DFT results

the gas-phase dissociation InCl2(OCH2CF3)⁺ → InCl(OCH2CF3)⁺ + Cl | ωB97M-V//ωB97X-D3(BJ) (remark: not checked against measurements) | dissociation energy (T = 0 K): 1.58 eV
Mo3B2 (P4/mbm), r2SCAN structure | r2SCAN + Boltzmann transport with a constant mean free path (remark: this method missed its lab check) | apparent charge-carrier density from the modulus of the mean Hall constant at 295 K: 5.41 ×10²² cm⁻³ | Hall mobility at 295 K normalized to a 1 nm mean free path: 1.31 cm²/(V s)
InGaZnO<sub>4</sub> quenched into the amorphous state at 3 K ps⁻¹, O atom (bonded to 2 In and 1 Ga; 2.91 Å from the defect) at an O vacancy (charge 0; the missing O was bonded to 1 In, 1 Ga and 2 Zn; nearest metals Ga at 1.5 Å, Zn at 1.5 Å, In at 2.2 Å, Zn at 2.5 Å and Zn at 3.6 Å) | r2SCAN (remark: not checked against measurements; a learned potential made the glass; with the core hole its sign may differ) | ΔE<sub>B</sub>(O 1s, initial state) with respect to the pristine-film O average: 0.15 eV | O 1s binding energy shift without final-state effects, relative to the same atom in the absence of the defect: -0.14 eV
loss of one H atom from adsorbed C<sub>2</sub>H<sub>5</sub> to the surface, forming CH<sub>3</sub>CH* and H*, on Si-terminated TaSi<sub>2</sub>(10-12) | rev-vdW-DF2 (remark: not checked against measurements) | reaction energy at infinite separation of the adsorbed species: 0.21 eV
(O<sub>2</sub>)_i in amorphous In–Ga–Zn–O (In:Ga:Zn = 2:1:3), charge 0, as a triplet O2 molecule, with O bonded to Zn at 2.29 Å, and O bonded to In at 2.55 Å | r2SCAN (remark: a learned potential made the glass) | bond length d(O-O): 1.223 Å | highest harmonic LVM wavenumber of the defect in a rigid host: 1426 cm-1 | mean Bader charge on those oxygen atoms: -0.15 e
Ge(111), with one H on each top Ge atom, etch step (*Ge)3GeH + HF(g) + H2O(g) → (*Ge)2GeHF + *GeH + H2O(g) (HF breaking the Ge-Ge back bond, with H2O as the proton's relay), 1.25 nm² cell | HSE06-D3(BJ)//r2SCAN+rVV10 (remark: its k-points omit Γ, so the gap may be too wide) | calculated electronic gap of the starting thin slab model, counting surface states: 1.82 eV | vacuum-referenced highest occupied eigenvalue of the slab prior to the step: -4.86 eV | vacuum-aligned LUMO level of the starting slab: -3.04 eV | calculated E<sub>g</sub> of the thin slab at the TS, surface states included: 1.78 eV | calculated band gap E<sub>g</sub> of the thin slab after reaction (surface states included, any gas-phase product removed): 1.88 eV | vacuum-referenced energy of the slab's highest occupied state after reaction and desorption of any volatile product: -5.12 eV
bare (100) face of TiN, full inhibitor layer of bis(dimethylamino)dimethylsilane (bound by SiMe2(NMe2)2 → SiC4H12N* + C2H6N*), 1.78 nm² supercell, coverage of 1.1 molecules/nm² | r2SCAN+rVV10 | work function: 2.37 eV
amorphous In-Ga-O with In:Ga = 3:1, O atom (neighbours In at 2.03 Å (which has 6 O), In at 2.06 Å (4 O), In at 2.39 Å (6 O), In at 2.42 Å (6 O); 2.51 Å from the defect) at an O vacancy holding two H (charge 0; as two H on metals; the missing O was bonded to 3 In; nearest metals In at 1.9 Å, In at 2.1 Å, In at 2.1 Å, In at 3.7 Å and In at 3.7 Å) | LAK ΔSCF on r2SCAN geometries (remark: not checked against measurements; a learned potential made the glass) | O 1s BE shift vs. mean O BE of the defect-free film: -0.48 eV
amorphous In-Ga-Zn oxide (In:Ga:Zn = 1:3:2), O atom (bonded to 1 In, 1 Ga and 1 Zn; 2.58 Å from the defect) at an O vacancy holding two H (charge 0; as two H on metals; the missing O was bonded to 1 Ga and 3 Zn; nearest metals Ga at 1.8 Å, Zn at 2.0 Å, Zn at 2.2 Å, Zn at 2.2 Å and Ga at 3.0 Å) | LAK on r2SCAN geometries (remark: such values missed their lab check; a learned potential made the glass) | ¹⁷O C_Q: -1.42 MHz
amorphous SiO2 with 4.1 OH per nm², reaction O-H* + Hf(MeCp)2Me(OMe) → O-Hf(MeCp)2Me* + MeOH (Hf(MeCp)2Me(OMe) = methoxo(methyl)bis(methylcyclopentadienyl)hafnium), 1.45 nm² cell | ωB97M-V//r2SCAN+rVV10 (remark: r2SCAN+rVV10 missed its lab check on barriers; one patch of a glass that a learned potential made; the reference surface relaxed to a lower form; the slab has a lower form) | barrier height measured from the adsorbed state: 0.69 eV | transition-state level, with the zero of energy at the separated reactants: -0.92 eV
Σ9 (221)[1-10] symmetric tilt boundary in fcc Ir | RPBE (remark: the same calculation in r2SCAN missed its lab check) | γ<sub>GB</sub>: 1.180 J m⁻²
bare alpha-Al<sub>2</sub>O<sub>3</sub> (0001), Si atom (in C4H12NSi; bonded to 2 H and N, and to O of the surface) of reacted SiH3(NEt2) (split into C4H12NSi (on Al and O) and H (on Al)), adsorbate coverage of 0.73 per nm² | r2SCAN on r2SCAN+rVV10 geometries (remark: other products may be lower) | ground-state q<sub>Bader</sub>(Si): 2.85 e | atoms-in-molecules (AIM) charge on Si with the core vacancy present and its charge counted: 2.33 e | extra electrons in the adsorbate's Bader volumes with the core hole relative to the ground state (overestimate of charge transfer): 0.36